First-principles data

formula & symmetry & case & method & remark & result & lab value \\
\hline
NaV$_3$Ni$_2$O$_8$ & #8 & - & r²SCAN & - & net magnetization 0.14 μ_B/atom & - \\
W$_2$Ru$_3$ & #166 & - & PET-OMat-S (machine-learned potential) & without LO-TO splitting & ω$_{max}$(Γ) 182 cm⁻¹ & - \\
ZnSnAsSb & #160 & +2% axial strain along [1-100] at fixed cross-section & PBEsol & - & theoretical band gap E$_g$ 0.00 eV & - \\
MgCl2 & P42/mnm & +2% biaxial strain in the (001) plane, other dimensions held & GW (G₀W₀@LDA) & - & theoretical smallest direct gap 6.963 eV & unstrained MgCl2 (R-3m): band gap 9.2 eV \\
ordered InSe$_{0.5}$S$_{0.5}$ & #12 & - & r2SCAN+D3(BJ) & - & total energy with respect to the Pm-ordered phase 2.584 meV/atom & - \\
TaTiRe$_2$ & #10 & - & rev-vdW-DF2 & - & average DOS within approximately ±0.2 eV of the Fermi level 0.527 states/eV per atom; average Fermi velocity 5.236 10⁵ m/s & - \\
LaPd$_2$Ge$_3$ & #191 & - & PBEsol & - & formation energy from the elements -0.64 eV per atom & - \\
HfCoNiSi2 & Cccm & - & MACE-MPA-0 (machine-learned potential) & - & formation energy from the elements -0.76 eV per atom & - \\